First-principles data

crystal	case	functional	remark	¹⁷O quadrupole coupling C_Q (eQV_zz/h) [MHz]
reduced-density amorphous InGaZnO4 (ρ = 5.53 g cm⁻³)	O atom (bonded to 2 Ga and 1 Zn; 3.93 Å from the defect) at interstitial H (charge -1; as a hydroxyl; nearest metals Ga at 2.4 Å, In at 2.6 Å, In at 2.8 Å, Ga at 2.8 Å and In at 2.8 Å)	HSE06 on r²SCAN geometries	such values missed their lab check; a learned potential made the glass; the structure isn't a minimum in HSE06; metals trap two of the electrons, and in HSE06 such forms are almost never as stable as charge +1; includes a lasting rearrangement of the glass	5.18